mercury gallium chloride HgGaCl4 (C2/m) by HSE06 → theoretical min. direct gap 3.96 eV
iron vanadium oxide Fe3V3O8 (R-3m) by r2SCAN → density 5.06 g/cm³, formation energy with respect to competing phases -2 meV/atom, cohesive energy 5.77 eV atom⁻¹, DOS at E_F 0.56 per eV per atom